{"formula": "glassy LaAlO3", "case": "reaction Al-O + CH3OH → Al-OCH3 + H-O of one molecule with one Al-O bond, at a representative 1.81 Å Al–O bond, attacked Al coordinated by 4 O, leaving O by 2 Al and 2 La at 94°, 97° and 158° to the bond", "xc": "transition-state theory on r2SCAN+rVV10", "remark": "not checked against measurements; a learned potential made the glass; other bonds change too; may be several orders of magnitude too high; the search is unsure in glasses with a metal; includes the molecule's move from another atom, where it may react more easily; rough, as the saddle's unstable mode wasn't resolved; the attacked bond doesn't fully break; no tunnelling or back reaction", "intrinsic rate constant at 25 °C with the molecule in place at the bond (log10 of the value in s⁻¹)": -4.9}
{"formula": "amorphous HfSiO4", "case": "reaction Si-O + HCl → Si-Cl + H-O of one molecule with one Si-O bond, at one 1.62 Å bond picked as typical, with the attacked Si bonded to 4 O, and the leaving O to 2 Si at an angle of 138° to the bond", "xc": "transition-state theory on r2SCAN+rVV10", "remark": "not checked against measurements; a learned potential made the glass; other bonds change too; may be several orders of magnitude too high; the search is unsure in glasses with a metal; includes the molecule's move from another atom, where it may react more easily; rough, as the saddle's unstable mode wasn't resolved; the attacked bond doesn't fully break; no tunnelling or back reaction", "intrinsic rate constant at 25 °C with the molecule in place at the bond (log10 of the value in s⁻¹)": -3.0}